DFT results

## C$_{11}$H$_{6}$ClO$_{3}$P [P$\bar{1}$]
PET-MAD-S 1.6+D3(BJ) (machine-learned potential) results
minimum optical phonon frequency ω$_{min}$ at the Γ point (imaginary modes negative): 41.78 cm-1

## Zn$_{2}$GeVAs$_{4}$ [I$\bar{4}$2m]
MACE-MPA-0 (machine-learned potential) results
remark: not the ground state
minimum optical phonon frequency ω$_{min}$ at the Γ point (imaginary modes negative): 56.68 cm-1

## SrCuSF [P4/nmm]
GGA-PBEsol results
minimum optical phonon frequency ω$_{min}$ at the Γ point (imaginary modes negative): 76.71 cm-1
mean clamped-ion dielectric constant: 5.524
mean long-wavelength refractive index: 2.350

## CuCd$_{2}$ScTe$_{4}$ [I$\bar{4}$2m]
GAM results
minimum optical phonon frequency ω$_{min}$ at the Γ point (imaginary modes negative): 43.09 cm-1

## C$_{15}$H$_{7}$Cl$_{2}$N$_{4}$O$_{2}$ [P2$_{1}$/c], 1 GPa
r2SCAN+D3(BJ) results
minimum optical phonon frequency ω$_{min}$ at the Γ point (imaginary modes negative): 26.86 cm-1

## Mn$_{2}$PbAl [P4/mmm]
GGA-PBEsol results
minimum optical phonon frequency ω$_{min}$ at the Γ point (imaginary modes negative): 60.55 cm-1

## NiAlSn [F$\bar{4}$3m]
GGA-PBEsol results
minimum optical phonon frequency ω$_{min}$ at the Γ point (imaginary modes negative): 206.6 cm-1

## Sr$_{4}$Hg$_{3}$Ga [Pmm2]
PET-MAD-S 1.6 (machine-learned potential) results
minimum optical phonon frequency ω$_{min}$ at the Γ point (imaginary modes negative): 33.77 cm-1

## Ga$_{4}$BPAs$_{4}$ [Imm2]
PET-MAD-S 1.6 (machine-learned potential) results
minimum optical phonon frequency ω$_{min}$ at the Γ point (imaginary modes negative): 68.89 cm-1

## PtAuBi$_{2}$ [P$\bar{3}$m1]
LDA results
minimum optical phonon frequency ω$_{min}$ at the Γ point (imaginary modes negative): 68.84 cm-1

## NiGe$_{3}$S$_{4}$ [Pmmm]
SevenNet-0 (machine-learned potential) results
minimum optical phonon frequency ω$_{min}$ at the Γ point (imaginary modes negative): -186.0 cm-1

## V3In [P4/mmm]
vdW-DF2 results
minimum optical phonon frequency ω$_{min}$ at the Γ point (imaginary modes negative): 125.7 cm-1

## NaMg4PAs2 [P4/mmm]
HSE06 results
minimum optical phonon frequency ω$_{min}$ at the Γ point (imaginary modes negative): -48.07 cm-1

## RbSbTe2 [R3m]
PET-OMat-S (machine-learned potential) results
minimum optical phonon frequency ω$_{min}$ at the Γ point (imaginary modes negative): 50.79 cm-1

## Nb2Pt2S7Te [Pm]
rVV10 results
minimum optical phonon frequency ω$_{min}$ at the Γ point (imaginary modes negative): -157.9 cm-1

## Ba$_{2}$AgLiTe$_{2}$F$_{2}$ [P$\bar{4}$m2]
GGA-PBEsol results
minimum optical phonon frequency ω$_{min}$ at the Γ point (imaginary modes negative): 52.53 cm-1
mean clamped-ion dielectric constant: 5.783
mean long-wavelength refractive index: 2.405

## Si$_{2}$H$_{2}$Cl$_{4}$ [P2$_{1}$/c]
r2SCAN+D3(BJ) results
minimum optical phonon frequency ω$_{min}$ at the Γ point (imaginary modes negative): 31.85 cm-1

## Cu$_{2}$HgSiSSe$_{3}$ [Cm]
PET-OMat-S (machine-learned potential) results
minimum optical phonon frequency ω$_{min}$ at the Γ point (imaginary modes negative): 28.68 cm-1

## AsCl3 [R-3], at 6 GPa
vdW-DF results
minimum optical phonon frequency ω$_{min}$ at the Γ point (imaginary modes negative): 73.54 cm-1

## Cu$_{6}$Pd$_{2}$BiSb [P$\bar{6}$m2]
PET-OMAD-S (machine-learned potential) results
minimum optical phonon frequency ω$_{min}$ at the Γ point (imaginary modes negative): -62.09 cm-1

## RbInBiH [P3m1]
rev-vdW-DF2 results
minimum optical phonon frequency ω$_{min}$ at the Γ point (imaginary modes negative): 62.98 cm-1

## CrCu$_{3}$ [Pm$\bar{3}$m]
GGA-PBEsol results
remark: not the ground state
minimum optical phonon frequency ω$_{min}$ at the Γ point (imaginary modes negative): 172.1 cm-1

## CuAlF$_{4}$ [P$\bar{4}$3m]
GGA-PBEsol results
minimum optical phonon frequency ω$_{min}$ at the Γ point (imaginary modes negative): 61.21 cm-1

## YScCTe [P6$_{3}$mc]
GGA-PBEsol results
minimum optical phonon frequency ω$_{min}$ at the Γ point (imaginary modes negative): 75.96 cm-1

## Cu2MgGeSe4 [I-4]
PET-OMAD-S (machine-learned potential) results
minimum optical phonon frequency ω$_{min}$ at the Γ point (imaginary modes negative): 59.60 cm-1

## SrLaCu$_{2}$Al$_{12}$ [I4/mmm]
PET-OMAD-S (machine-learned potential) results
minimum optical phonon frequency ω$_{min}$ at the Γ point (imaginary modes negative): 37.60 cm-1

## Cs$_{3}$KPd$_{2}$H$_{4}$ [Amm2]
GGA-PBEsol results
minimum optical phonon frequency ω$_{min}$ at the Γ point (imaginary modes negative): 27.13 cm-1

## Mg$_{3}$Sc$_{4}$Al [P4/mmm]
HSE06 results
minimum optical phonon frequency ω$_{min}$ at the Γ point (imaginary modes negative): 103.2 cm-1

## Cr4Mg2CAs [P-3m1]
PET-OMat-S (machine-learned potential) results
minimum optical phonon frequency ω$_{min}$ at the Γ point (imaginary modes negative): 59.04 cm-1

## Ti$_{3}$Pt$_{2}$NiSi$_{3}$ [Imm2]
PET-OMat-S (machine-learned potential) results
minimum optical phonon frequency ω$_{min}$ at the Γ point (imaginary modes negative): 104.0 cm-1

## FeNiAs [P$\bar{6}$2m]
MACE-MPA-0 (machine-learned potential) results
remark: not the ground state
minimum optical phonon frequency ω$_{min}$ at the Γ point (imaginary modes negative): 91.92 cm-1

## TiPdAu [I4mm]
SOGGA results
minimum optical phonon frequency ω$_{min}$ at the Γ point (imaginary modes negative): 140.6 cm-1